First-principles data

Ru2Ni4Al3Ge3 (I4/mmm) by r²SCAN (remark: doubtful: the cell and its end members may not have kept one structure) → energy of mixing from RuNi2Al3 and RuNi2Ge3 in the P4/mmm structure -25.58 meV/atom